{"formula": "Mg2NiAg(110) slab", "sg": "Fm-3m, no. 225", "case": "film thickness 4.5 Å", "xc": "PBEsol+DMFT", "largest local d moment surviving at long times in the paramagnet [μB]": 0.060, "maximum equal-time d-shell moment [μB]": 0.859, "mass enhancement factor": 1.158}